DFT results

Compound, Space group, Case, Method, Remark, Result
In₂PSb, Pm, "neutral indium vacancy (site 5 of 6), 24-atom cell, from the pure elements", MS0, doubtful: it includes the strain energy of another functional's geometry, defect formation energy 3.0 eV
(10-10) NbCrSi surface, P-62m, 11.4 Å film, PBEsol+DMFT, -, largest lasting moment of a d shell in the paramagnet 1.970 μB; largest instantaneous moment of a d shell 2.748 μB
(11-20) Ac₂S₂Te surface, P-3m1, 7.3 Å film, HISS, -, calculated smallest direct gap 2.570 eV
purple plague (AuAl2), Fm-3m, "Zr substituting for Al, 1 in 32", PET-OMat-S (machine-learned potential), -, substitution energy 0.5 eV